CdPdAu6 (I4/mmm) by PET-OMat-S (machine-learned potential) -> C44 20.62 GPa, Hill-averaged Poisson ratio 0.436, isotropic aggregate V_P 3.022 km/s, v_t (polycrystal) 1.018 km/s, Debye temperature derived from elastic moduli 131.9 K
CaScCu2Ga2 (P-3m1) by SevenNet-0 (machine-learned potential) -> C44 16.11 GPa, Hill-averaged Poisson ratio 0.336, isotropic aggregate V_P 4.081 km/s, v_t (polycrystal) 2.031 km/s, Debye temperature derived from elastic moduli 254.8 K
HfAgZn2 (F-43m) by HSE12 -> C44 55.94 GPa, Hill-averaged Poisson ratio 0.368
BaSr3S4 (P4/mmm) by PET-OMAD-S (machine-learned potential) -> C44 21.24 GPa, Hill-averaged Poisson ratio 0.248, isotropic aggregate V_P 4.740 km/s, v_t (polycrystal) 2.743 km/s, Debye temperature derived from elastic moduli 298.3 K
Ga2Al2PBi3 (P3m1) by DFT (PBEsol) -> C44 19.77 GPa, Hill-averaged Poisson ratio 0.299, isotropic aggregate V_P 3.552 km/s, v_t (polycrystal) 1.901 km/s, Debye temperature derived from elastic moduli 206.8 K
lanthanum fluoride selenide (LaSeF) (R-3m) by SevenNet-0 (machine-learned potential) -> C44 10.11 GPa, Hill-averaged Poisson ratio 0.368, isotropic aggregate V_P 4.085 km/s, v_t (polycrystal) 1.869 km/s, Debye temperature derived from elastic moduli 213.9 K
CsIrTe2 (P-3m1) by SevenNet-l3i5 (machine-learned potential) -> C44 14.04 GPa, Hill-averaged Poisson ratio 0.306, isotropic aggregate V_P 2.946 km/s, v_t (polycrystal) 1.557 km/s, Debye temperature derived from elastic moduli 163.0 K
W2RuPt (P4/mmm) by PET-OMAD-S (machine-learned potential) -> C44 196.8 GPa, Hill-averaged Poisson ratio 0.274, isotropic aggregate V_P 5.289 km/s, v_t (polycrystal) 2.950 km/s, Debye temperature derived from elastic moduli 398.6 K
InPbSb (P63mc) by HSE06 hybrid DFT -> C44 24.03 GPa, Hill-averaged Poisson ratio 0.219, isotropic aggregate V_P 2.353 km/s, v_t (polycrystal) 1.411 km/s, Debye temperature derived from elastic moduli 146.3 K
Cr2Zn (I4/mmm) by PET-OMat-S (machine-learned potential) (remark: not the ground state; doubtful: the cell is unstable against strain in DFT) -> C44 28.69 GPa, Hill-averaged Poisson ratio -0.337, isotropic aggregate V_P 2.964 km/s, v_t (polycrystal) 2.345 km/s, Debye temperature derived from elastic moduli 317.6 K
Ca3YAl8 (P3m1) by PET-OMat-S (machine-learned potential) -> C44 43.50 GPa, Hill-averaged Poisson ratio 0.196, isotropic aggregate V_P 6.616 km/s, v_t (polycrystal) 4.069 km/s, Debye temperature derived from elastic moduli 482.9 K
Zr2TiNi (P4mm) by MACE-MPA-0 (machine-learned potential) -> C44 38.20 GPa, Hill-averaged Poisson ratio 0.370, isotropic aggregate V_P 4.716 km/s, v_t (polycrystal) 2.141 km/s, Debye temperature derived from elastic moduli 273.1 K